Crystal	Symmetry	Case	Theory	Remark	Mean in-plane normal stress in the tension-positive convention [GPa]
In₃GaO₆	R3, no. 146	-2% biaxial strain in the (0001) plane	DFT-PBEsol	-	-7.151
Ge4Si	Imma	-2.25% biaxial strain in the (010) plane	DFT-PBE	-	-3.754
HfZrGe₂O₈	I4̄, no. 82	-4.5% biaxial strain in the (001) plane, other dimensions held	DFT-PBE	-	-30.87
Ge₃Si₃N₈	R3, no. 146	-1.2% biaxial strain in the (10-10) plane	DFT-PBE	-	-5.418
BaSnZr2O6	Pmm2	-3.6% biaxial strain in the (010) plane	DFT-PBE	-	-9.807
BaCu₂O₂	I4₁/amd, no. 141	-4.5% biaxial strain in the (100) plane	DFT-PBE	doubtful	-7.543
α-Ge₃N₄	-	+4.5% biaxial strain in the (0001) plane	DFT (LDA)	-	15.42
CdZnO₂	Cm, no. 8	-3% biaxial strain in the (001) plane, other dimensions held	DFT-PBE	-	-7.554
PdS₂	Pbca, no. 61	-2.4% biaxial strain in the (001) plane, other dimensions held	PBE+D3(BJ)	-	-6.498
K₂SnO₃	Pnma, no. 62	+4.5% biaxial strain in the (100) plane	DFT-PBEsol	-	3.558
Nb4AsP3	C2	-3% biaxial strain in the (001) plane	DFT (LDA)	-	-16.32
Ag₂PdP₂O₇	C2/c, no. 15	+2% biaxial strain in the (010) plane, other dimensions held	DFT (LDA)	doubtful: a control may not isolate what it is meant to, or may not be quite as described	4.392
In₄Se₃S	Cm, no. 8	+3% biaxial strain in the (100) plane, other dimensions held	PBE+D3(BJ)	-	2.286
Yb₂RbTlS₂Se₂	R3m, no. 160	-1.2% biaxial strain in the (0001) plane	DFT-PBEsol	-	-0.844
CuSn₄	Ccce, no. 68	+3% biaxial strain in the (010) plane	DFT-PBE	-	1.546
SiGe	Cm	+3.6% biaxial strain in the (001) plane	DFT-PBEsol	-	5.312